Computed values

- SnPd<sub>2</sub>AgMg<sub>2</sub> (C2/m): BEEF-vdW (remark: doubtful: it includes the strain energy of another functional's geometry) energy of mixing from Mg2Pd3Sn and Mg2Ag3Sn in the P-3m1 structure -5.366 meV/atom